* monoclinic zirconia, O-site N complexed with an interstitial H atom, charge -1, spin 1/2, on the O site with 3 Zr at a mean 2.09 Å, about C1 symmetry, nucleus: Zr with 7 O at 2.05 to 2.30 Å, 5.77 Å from the atom with the most spin: PBEsol on HSE06 geometries (remark: not checked against measurements; this charge is never the stable one) ⁹¹Zr nuclear quadrupole coupling constant (NQCC) -24.1 MHz